Simulation summary

When tetragonal Ta2WOs (P4/mmm) is calculated with r²SCAN, the magnetic moment per atom is 0.00 μ_B/atom.